First-principles data

Within DFT (r2SCAN), the 119Sn Mössbauer spectrum of Ba3In3Sn in C2/m is found to have an isomeric shift of Sn referred to CaSnO3 or SnO2 of 1.99 mm/s, a Mössbauer quadrupole splitting of tin of -0.68 mm/s, a Vzz(Sn) of 8.10 ×10²¹ V/m² and an EFG asymmetry parameter η at the Sn site of 0.19.
The 119Sn Mössbauer spectrum of SnSbSe4 in C2/m was studied in r2SCAN+rVV10, where its isomeric shift of Sn referred to CaSnO3 or SnO2 equals 1.46 mm/s, its Mössbauer quadrupole splitting of tin equals -0.02 mm/s, its Vzz(Sn) equals 0.25 ×10²¹ V/m² and its EFG asymmetry parameter η at the Sn site equals 0.88.
The 119Sn Mössbauer spectrum of Hf4SnC2Bi in P-6m2 was studied in DFT (r2SCAN), where its isomeric shift of Sn referred to CaSnO3 or SnO2 equals 2.03 mm/s, its Mössbauer quadrupole splitting of tin equals 2.35 mm/s, its Vzz(Sn) equals -28.4 ×10²¹ V/m² and its EFG asymmetry parameter η at the Sn site equals 0.00.
Within r2SCAN+rVV10, the 119Sn Mössbauer spectrum of Hg2SnCl2 in R-3m is found to have an isomeric shift of Sn referred to CaSnO3 or SnO2 of 4.39 mm/s, a Mössbauer quadrupole splitting of tin of -0.27 mm/s, a Vzz(Sn) of 3.26 ×10²¹ V/m² and an EFG asymmetry parameter η at the Sn site of 0.00.
Within DFT (r2SCAN), the 119Sn Mössbauer spectrum of LiTiSn(PO4)3 in R3c is found to have an isomeric shift of Sn referred to CaSnO3 or SnO2 of -0.36 mm/s, a Mössbauer quadrupole splitting of tin of -0.09 mm/s, a Vzz(Sn) of 1.11 ×10²¹ V/m² and an EFG asymmetry parameter η at the Sn site of 0.00.
Within DFT (r2SCAN), the 119Sn Mössbauer spectrum of Pd2InSn in Imma is found to have an isomeric shift of Sn referred to CaSnO3 or SnO2 of 1.97 mm/s, a Mössbauer quadrupole splitting of tin of 0.95 mm/s, a Vzz(Sn) of -11.3 ×10²¹ V/m² and an EFG asymmetry parameter η at the Sn site of 0.31.
Within DFT (r2SCAN), the 119Sn Mössbauer spectrum of Rh2ZrSn in I4/mmm is found to have an isomeric shift of Sn referred to CaSnO3 or SnO2 of 1.41 mm/s, a Mössbauer quadrupole splitting of tin of -0.35 mm/s, a Vzz(Sn) of 4.18 ×10²¹ V/m² and an EFG asymmetry parameter η at the Sn site of 0.00.
Within DFT (r2SCAN), the 119Sn Mössbauer spectrum of Ca3SnSi2O9 in P21/c is found to have an isomeric shift of Sn referred to CaSnO3 or SnO2 of 0.11 mm/s, a Mössbauer quadrupole splitting of tin of -0.86 mm/s, a Vzz(Sn) of 9.22 ×10²¹ V/m² and an EFG asymmetry parameter η at the Sn site of 0.88.
The 119Sn Mössbauer spectrum of ZnAlSn2As4 in I-42m was studied in r2SCAN+rVV10, where its isomeric shift of Sn referred to CaSnO3 or SnO2 equals 2.24 mm/s, its Mössbauer quadrupole splitting of tin equals 0.22 mm/s, its Vzz(Sn) equals -2.61 ×10²¹ V/m² and its EFG asymmetry parameter η at the Sn site equals 0.00.
Within DFT (r2SCAN), the 119Sn Mössbauer spectrum of Mg2Pd5Sn in Pbam is found to have an isomeric shift of Sn referred to CaSnO3 or SnO2 of 1.46 mm/s, a Mössbauer quadrupole splitting of tin of -0.58 mm/s, a Vzz(Sn) of 6.71 ×10²¹ V/m² and an EFG asymmetry parameter η at the Sn site of 0.53.
Within r2SCAN+rVV10, the 119Sn Mössbauer spectrum of Cs2Sn2SeS2 in C2/m is found to have an isomeric shift of Sn referred to CaSnO3 or SnO2 of 2.98 mm/s, a Mössbauer quadrupole splitting of tin of 0.63 mm/s, a Vzz(Sn) of -7.52 ×10²¹ V/m² and an EFG asymmetry parameter η at the Sn site of 0.31.
Within DFT (r2SCAN), the 119Sn Mössbauer spectrum of BaPt2Sn2 in C2/m is found to have an isomeric shift of Sn referred to CaSnO3 or SnO2 of 1.89 mm/s, a Mössbauer quadrupole splitting of tin of -1.13 mm/s, a Vzz(Sn) of 13.7 ×10²¹ V/m² and an EFG asymmetry parameter η at the Sn site of 0.11.